According to LAK on r²SCAN geometries, an O atom (bonded to 1 In, 1 Ga and 1 Zn; to 1 In, 1 Ga and 2 Zn without the defect; 3.54 Å from the defect) at interstitial H (charge -1; as a hydroxyl; nearest metals Ga at 2.3 Å, Ga at 2.4 Å, Ga at 2.7 Å, Zn at 2.7 Å and Zn at 2.7 Å) in amorphous-phase InGaZnO4 (remark: such values missed their lab check; a learned potential made the glass; the structure isn't a minimum in HSE06; it may ionize in a larger cell; metals trap two of the electrons, and in HSE06 such forms are almost never as stable as charge +1; includes a lasting rearrangement of the glass; the sign means little, as η is near 1) has a quadrupole coupling C_Q of ¹⁷O of 4.14 MHz.